P4/nmm AgLaOS(001) on F-43m SiGe(110) by r2SCAN+rVV10 → ideal work of separation 1.37 J m-2, shortest interfacial contact distance 2.42 Å, interface dipole Δ -0.691 eV
TiN(100) covered by Cr5B3(101), coincidence cell 2 by r2SCAN+rVV10 → ideal work of separation 2.61 J m-2, shortest interfacial contact distance 1.49 Å, CPD 2.08 eV
ZnTe(100) covered by ZnAl2Te4(100) by r2SCAN+rVV10 → ideal work of separation 1.30 J m-2, shortest interfacial contact distance 2.58 Å, interface dipole Δ -0.324 eV
Pnma K2SO4(001) on P63mc CdSe(10-10) by r2SCAN+rVV10 → ideal work of separation 0.486 J m-2, shortest interfacial contact distance 2.36 Å, interface dipole Δ -1.99 eV
Mg(0001) covered by PdGe(011) by r2SCAN+rVV10 → ideal work of separation 1.73 J m-2, shortest interfacial contact distance 2.54 Å, CPD 0.827 eV
Ca3GeO(001) covered by cubic ZnS(110) by r2SCAN+rVV10 → ideal work of separation 1.38 J m-2, shortest interfacial contact distance 2.25 Å, interface dipole Δ 2.23 eV
Si(110) covered by Ba2MgWO6(100), coincidence cell 2 by r2SCAN+rVV10 → ideal work of separation 1.31 J m-2, shortest interfacial contact distance 1.71 Å, interface dipole Δ -1.77 eV
Fm-3m ThP(100) on C2/m Ni3Sn4(001) by r2SCAN+rVV10 → ideal work of separation 1.65 J m-2, shortest interfacial contact distance 3.15 Å, CPD -1.49 eV